[r2SCAN meta-GGA] low-density amorphous InGaZnO4 (5.53 g/cm³), In atom (bonded to 6 O; 3.00 Å from the defect) at interstitial H (charge +1; as a hydroxyl; nearest metals Ga at 2.3 Å, Ga at 2.3 Å, Zn at 2.5 Å, In at 2.9 Å and In at 3.0 Å) (remark: not checked against measurements; a learned potential made the glass; includes a lasting rearrangement of the glass; without the cell's charged background, about 0.2 eV higher per unit of positive charge; with the core hole its sign may differ): In 1s BE shift (initial state only) vs. mean In BE of the defect-free film = 0.07 eV, change in the atom's initial-state In 1s binding energy on introducing the defect = 0.04 eV